At the PW6B95-D3(BJ)//ωB97X-D3(BJ) level, the gas-phase oxidative addition Ru(dmbd)(CO)2 + GeH4 → RuH(GeH3)(dmbd)(CO)2 (dmbd: 2,3-dimethylbutadiene) (remark: the same calculation in ωB97M-V missed its lab check on transition metals' reaction enthalpies; the bond is only partly broken in the product) shows a ΔrH(298 K) of -100.7 kJ/mol. According to ωB97M-V//ωB97X-D3(BJ), the exchange reaction WH3F3(g) + SiH4(g) → WH4F2(g) + SiH3F(g) (remark: not checked against measurements) has a ΔrH(298 K) of -0.5 kJ/mol, a Gibbs free energy of reaction at 100 °C and 1 bar of -2.8 kJ/mol, a Gibbs free energy of reaction at 200 °C and 1 bar of -3.4 kJ/mol, a Gibbs free energy of reaction at 300 °C and 1 bar of -3.9 kJ/mol and a Gibbs free energy of reaction at 400 °C and 1 bar of -4.3 kJ/mol.